monoclinic lutetium nickelate
functional: r²SCAN+U
remark: may be too low, without LO-TO splitting
highest phonon frequency: 608 cm-1

rock-salt barium telluride
functional: r²SCAN+rVV10
highest phonon frequency: 141 cm-1
highest longitudinal phonon frequency at gamma: 141 cm-1
mean phonon frequency: 82 cm-1
Debye temperature of the mean phonon frequency: 157 K
widest phonon gap: 0 cm-1
zero point energy: 15.2 meV/atom

Al3O3N [#62]
functional: r2SCAN
highest phonon frequency: 994 cm-1
highest longitudinal phonon frequency at gamma: 994 cm-1
mean phonon frequency: 501 cm-1
Debye temperature of the mean phonon frequency: 961 K
widest phonon gap: 0 cm-1
zero point energy: 93.2 meV/atom

BeCdGe2P4 [#82]
functional: r2SCAN
highest phonon frequency: 529 cm-1
highest longitudinal phonon frequency at gamma: 529 cm-1
mean phonon frequency: 272 cm-1
Debye temperature of the mean phonon frequency: 522 K
widest phonon gap: 90 cm-1
zero point energy: 50.6 meV/atom

FeCo3Ga2 [#123]
functional: r2SCAN
highest phonon frequency: 308 cm-1
mean phonon frequency: 206 cm-1
Debye temperature of the mean phonon frequency: 394 K
widest phonon gap: 0 cm-1
zero point energy: 38.2 meV/atom
isochoric specific heat at 298 K: 0.369 J/(g K)

ZnAlCrS4 [#74]
functional: r2SCAN
highest phonon frequency: 441 cm-1
highest longitudinal phonon frequency at gamma: 432 cm-1
mean phonon frequency: 257 cm-1
Debye temperature of the mean phonon frequency: 492 K
widest phonon gap: 0 cm-1
zero point energy: 47.7 meV/atom

SrPtRuO6 [P312]
functional: r2SCAN
remark: may be too low, without LO-TO splitting
highest phonon frequency: 666 cm-1

NaBaSc(BO3)2 [#148]
functional: r2SCAN
highest phonon frequency: 1384 cm-1
highest longitudinal phonon frequency at gamma: 1384 cm-1
mean phonon frequency: 465 cm-1
Debye temperature of the mean phonon frequency: 892 K
widest phonon gap: 191 cm-1
zero point energy: 86.5 meV/atom

ZnNiF4 [Cmmm]
functional: r²SCAN+U
highest phonon frequency: 538 cm-1
mean phonon frequency: 274 cm-1
Debye temperature of the mean phonon frequency: 526 K
widest phonon gap: 0 cm-1
zero point energy: 51.0 meV/atom
isochoric specific heat at 298 K: 0.636 J/(g K)

Ba3In2P4 [#15]
functional: r²SCAN+rVV10
highest phonon frequency: 331 cm-1
highest longitudinal phonon frequency at gamma: 331 cm-1
mean phonon frequency: 153 cm-1
Debye temperature of the mean phonon frequency: 294 K
widest phonon gap: 17 cm-1
zero point energy: 28.5 meV/atom

Cu2MnInS4 [#121]
functional: r2SCAN
highest phonon frequency: 343 cm-1
mean phonon frequency: 197 cm-1
Debye temperature of the mean phonon frequency: 378 K
widest phonon gap: 73 cm-1
zero point energy: 36.6 meV/atom
isochoric specific heat at 298 K: 0.429 J/(g K)

YMnSi [#129]
functional: r2SCAN
highest phonon frequency: 319 cm-1
mean phonon frequency: 200 cm-1
Debye temperature of the mean phonon frequency: 383 K
widest phonon gap: 47 cm-1
zero point energy: 37.1 meV/atom
isochoric specific heat at 298 K: 0.400 J/(g K)

Pd2In [#62]
functional: r2SCAN
highest phonon frequency: 200 cm-1
mean phonon frequency: 124 cm-1
Debye temperature of the mean phonon frequency: 238 K
widest phonon gap: 0 cm-1
zero point energy: 23.0 meV/atom
isochoric specific heat at 298 K: 0.221 J/(g K)

Ta4NiP [#124]
functional: r2SCAN
highest phonon frequency: 382 cm-1
mean phonon frequency: 184 cm-1
Debye temperature of the mean phonon frequency: 353 K
widest phonon gap: 12 cm-1
zero point energy: 34.2 meV/atom
isochoric specific heat at 298 K: 0.170 J/(g K)

Bi2MgPdO6 [#14]
functional: r2SCAN
highest phonon frequency: 629 cm-1
highest longitudinal phonon frequency at gamma: 619 cm-1
mean phonon frequency: 314 cm-1
Debye temperature of the mean phonon frequency: 602 K
widest phonon gap: 14 cm-1
zero point energy: 58.4 meV/atom

calcium thioaluminate [#70]
functional: r2SCAN
highest phonon frequency: 533 cm-1
highest longitudinal phonon frequency at gamma: 530 cm-1
mean phonon frequency: 258 cm-1
Debye temperature of the mean phonon frequency: 495 K
widest phonon gap: 34 cm-1
zero point energy: 48.0 meV/atom

6H-BaCrO3 [P63/mmc]
functional: r²SCAN+U
remark: has imaginary modes; may be too low, without LO-TO splitting
highest phonon frequency: 724 cm-1

Cs2U(PO4)2 [#164]
functional: r²SCAN+U
remark: has imaginary modes
highest phonon frequency: 1177 cm-1
highest longitudinal phonon frequency at gamma: 1174 cm-1

BaAg2F8 [#82]
functional: r2SCAN
highest phonon frequency: 642 cm-1
highest longitudinal phonon frequency at gamma: 637 cm-1
mean phonon frequency: 249 cm-1
Debye temperature of the mean phonon frequency: 477 K
widest phonon gap: 191 cm-1
zero point energy: 46.2 meV/atom

CaCuP4O12 [C2/c]
functional: r2SCAN
highest phonon frequency: 1340 cm-1
highest longitudinal phonon frequency at gamma: 1338 cm-1
mean phonon frequency: 515 cm-1
Debye temperature of the mean phonon frequency: 989 K
widest phonon gap: 99 cm-1
zero point energy: 95.9 meV/atom

YIn(AsO4)2 [#119]
functional: r2SCAN
highest phonon frequency: 945 cm-1
highest longitudinal phonon frequency at gamma: 940 cm-1
mean phonon frequency: 391 cm-1
Debye temperature of the mean phonon frequency: 749 K
widest phonon gap: 239 cm-1
zero point energy: 72.7 meV/atom

La3CuGeSe7 [P63]
functional: r²SCAN+rVV10
highest phonon frequency: 305 cm-1
highest longitudinal phonon frequency at gamma: 305 cm-1
mean phonon frequency: 138 cm-1
Debye temperature of the mean phonon frequency: 264 K
widest phonon gap: 40 cm-1
zero point energy: 25.6 meV/atom

La15GdO24 [#5]
functional: r2SCAN
highest phonon frequency: 536 cm-1
highest longitudinal phonon frequency at gamma: 531 cm-1
mean phonon frequency: 255 cm-1
Debye temperature of the mean phonon frequency: 490 K
widest phonon gap: 76 cm-1
zero point energy: 47.5 meV/atom

Zn3BeS4 [P-43m]
functional: r2SCAN
highest phonon frequency: 531 cm-1
highest longitudinal phonon frequency at gamma: 530 cm-1
mean phonon frequency: 256 cm-1
Debye temperature of the mean phonon frequency: 491 K
widest phonon gap: 115 cm-1
zero point energy: 47.6 meV/atom